Calculations on cubic Sn$_{4}$O (space group Pm-3m) with MACE-MPA-0 (machine-learned potential) (remark: without LO-TO splitting) yield a highest Γ-point phonon frequency of 101 cm-1.
With MACE-MPA-0 (machine-learned potential), we obtain for tetragonal BaPdGa (space group P4/nmm) (remark: without LO-TO splitting) a highest Γ-point phonon frequency of 170 cm-1.
With PET-OMAD-S (machine-learned potential), we obtain for rhombohedral BaRh$_{2}$In (space group R-3m) (remark: without LO-TO splitting) a highest Γ-point phonon frequency of 217 cm-1.
Calculations on C16 Zr$_{2}$Ni with vdW-DF-cx (remark: without LO-TO splitting) yield a highest Γ-point phonon frequency of 213 cm-1.
Calculations on triclinic ordered Al$_{0.5}$In$_{0.5}$GaS$_{2}$Se (space group P1) with DFT-r2SCAN (remark: without LO-TO splitting) yield a highest Γ-point phonon frequency of 430 cm-1.
Calculations on trigonal MgCdHg$_{4}$Te$_{6}$ (space group P3m1) (+1.5% biaxial strain in the (0001) plane, other dimensions held) with PET-OMat-S (machine-learned potential) (remark: without LO-TO splitting) yield a highest Γ-point phonon frequency of 239 cm-1.
Calculations on trigonal Sc$_{2}$HfIr$_{2}$ (space group P-3m1) with DFT-PBEsol (remark: without LO-TO splitting) yield a highest Γ-point phonon frequency of 257 cm-1.
Calculations on Y2LiSn (space group P4/mmm) with DFT-HSE06 (remark: without LO-TO splitting) yield a highest Γ-point phonon frequency of 345 cm-1.
With PET-OMAD-S (machine-learned potential), we obtain for orthorhombic MgSnPSb (space group I2$_{1}$2$_{1}$2$_{1}$) (remark: without LO-TO splitting) a highest Γ-point phonon frequency of 328 cm-1.
With PET-MAD-S 1.6 (machine-learned potential), we obtain for tetragonal Nb$_{2}$Pt (space group I4/mcm) (-1.6% biaxial strain in the (001) plane) (remark: without LO-TO splitting) a highest Γ-point phonon frequency of 263 cm-1.
Calculations on C15b CaMgNi$_{4}$ with DFT-HSE06 (remark: without LO-TO splitting) yield a highest Γ-point phonon frequency of 283 cm-1.
With DFT-HSE06, we obtain for tetragonal CuAgCoBr$_{4}$ (space group I-4) (-1.5% uniaxial strain along [110]) (remark: without LO-TO splitting) a highest Γ-point phonon frequency of 231 cm-1.
With DFT-PBEsol, we obtain for trigonal BaCa$_{2}$S$_{3}$ (space group P-3m1) (remark: without LO-TO splitting) a highest Γ-point phonon frequency of 299 cm-1.
With PET-OMat-S (machine-learned potential), we obtain for tetragonal CuSi$_{2}$ (space group P4/mmm) (remark: without LO-TO splitting) a highest Γ-point phonon frequency of 260 cm-1.
With DFT-r2SCAN, we obtain for LiIrSe2 (space group R-3m) (lattice fixed to that of LiIrS2) (remark: without LO-TO splitting) a highest Γ-point phonon frequency of 288 cm-1.
Calculations on tetragonal AgCu$_{2}$Cl$_{4}$ (space group I-4) with GFN1-xTB (tight binding) (remark: without LO-TO splitting) yield a highest Γ-point phonon frequency of 272 cm-1.